DFT results

Be12Pt [I4/mmm]
functional: PET-OMat-S (machine-learned potential)
K_0: 132 GPa

ThAu2Al2 [P4/nmm], -0.75% biaxial strain in the (110) plane
functional: PBEsol
V/N: 19.6 Å^3/atom

NbMoS3Se [P3m1]
functional: optB88-vdW
enthalpy of formation: -1.03 eV/atom

nickelous oxide (NiO) [R-3m], -1% uniaxial strain along [11-20]
functional: PBEsol
maximum site-projected spin moment: 1.261 μ_B
strain energy: 0.488 meV per atom
stress along the uniaxial loading direction (positive for tension): -1.745 GPa
observed: unstrained NiO (rhombohedral, R-3m): ordered moment = 2 μB (for Ni, neutron diffraction)

SiGeO4 [P21/c], +2.25% biaxial strain in the (001) plane
functional: PBE
calculated energy band gap: 2.38 eV

tungsten diphosphide (WP2) [C2/m], +6.75% shear strain between [010] and [001]
functional: PBE
DOS near E_F (about ±0.2 eV): 0.255 states/eV per atom
strain energy: 15.38 meV per atom
tangential stress: 4.643 GPa

Be5Pd [F-43m], -0.5% biaxial strain in the (110) plane
functional: PBE
DOS near E_F (about ±0.2 eV): 0.150 states/eV per atom
strain energy: 0.523 meV per atom
mean in-plane stress σ_∥ (positive = tensile): -1.848 GPa

magnesium monosulfide (MgS) [F-43m]
functional: LDA
shear modulus (VRH average): 18.73 GPa
aggregate Young's modulus Y (VRH): 51.07 GPa
second-order elastic constant C11: 75.27 GPa
second-order elastic constant C12: 55.64 GPa
second-order elastic constant C44: 28.83 GPa

GeBi2Se2Te2 [I-4m2]
functional: WC
enthalpy of formation: -0.09 eV/atom

Ag3CdNiSe4 [P-43m], spins alternating (111) planes
functional: RPBE
DOS near E_F (about ±0.4 eV): 0.764 states/eV per atom
maximum site-projected spin moment: 0.990 μ_B

carborundum (SiC) [R-3m]
functional: SCAN
calculated energy band gap: 0.59 eV
observed: SiC (phase not stated): band gap = 2.3 eV (298 K, one of two polymorphs)

perovskite caesium cadmium fluoride
functional: PBE+D4
static dielectric constant: 9.3

NiV2 [Fm-3m]
functional: LDA
DOS near E_F (about ±0.2 eV): 1.799 states/eV per atom

Ge2SnTiO6 [P4/mmm]
functional: PBEsol
calculated minimum direct energy gap: 1.930 eV

ScOH [Fddd]
functional: PBE
K_0: 123 GPa

In2SeS, sheet
functional: HSE06@PBE
calculated energy band gap: 2.46 eV

ordered Ge0.875Si0.125 [P3m1]
functional: LDA
wavenumber of the lowest-lying optical phonon at the Brillouin zone centre (negative if imaginary): 49.86 cm^-1

Sc2AlGa3N6 [Pm]
functional: PBEsol
Al-site bond length averaged over the 6 nearest neighbours: 2.108 Å

InGa3As3Sb [Cm], +3% uniaxial strain along [001]
functional: r2SCAN
unit-cell parameter a: 13.74 Å
lattice parameter b: 4.138 Å
unit cell dimension c: 7.450 Å
mass per unit volume: 5.331 g/cm3
mean nearest-neighbour distance: 2.514 Å
distance from arsenic to the closest atom in its first coordination shell: 2.443 Å

Sc2YInO6 [R3], +1.5% biaxial strain in the (0001) plane, other dimensions held
functional: LDA
conduction-band effective mass: 0.52 m₀

LaIr3 [R-3m], at 16 GPa
functional: vdW-DF-cx
calculated energy band gap: 0.00 eV
observed: LaIr3 (R-3m) at ambient pressure: band gap = 0 eV (a metal, no gap)

ordered MoS1.5Se0.25Te0.25 [Pm]
functional: GFN1-xTB (tight binding)
remark: doubtful: it relaxed to a cell whose proportions differ from the given one's by over 8%
conduction-band effective mass: 0.85 m₀

ordered Ga0.5Al0.5N [P3m1], +1% uniaxial strain along [0001]
functional: PBEsol
calculated energy band gap: 2.64 eV

ordered In0.25Ga0.25Al0.5P [P-4m2]
functional: MACE-MPA-0+D3(BJ) (machine-learned potential)
K_0: 90 GPa

ordered Si0.5Ge0.5 [Pmma], +3.6% shear strain between [010] and [100]
functional: GFN1-xTB (tight binding)
strain energy: 2.895 meV per atom
tangential stress: 1.113 GPa

ZnSc2PbO6 [P-6m2]
functional: r2SCAN
V/N: 12.6 Å^3/atom

HfSi5N8 [R-3m]
functional: GFN1-xTB (tight binding)
remark: doubtful
conduction-band effective mass: 2.84 m₀

ordered Sn1.5Si1.5C [P3m1], on the lattice of Ge3Si3C2
functional: PBE
DOS near E_F (about ±0.2 eV): 0.292 states/eV per atom

hcp iridium, +3% biaxial strain in the (11-20) plane
functional: PBE
DOS near E_F (about ±0.2 eV): 1.318 states/eV per atom
strain energy: 51.80 meV per atom
mean in-plane stress σ_∥ (positive = tensile): 17.96 GPa

YTlNi2F8 [I422]
functional: PBE+U
net spin moment: 0.33 Bohr magnetons per atom

Li4PCl [R-3m], -4.5% biaxial strain in the (0001) plane
functional: PBEsol
calculated minimum direct energy gap: 0.542 eV

P4O3S3 [C2]
functional: MACE-MPA-0+D3(BJ) (machine-learned potential)
K_0: 21 GPa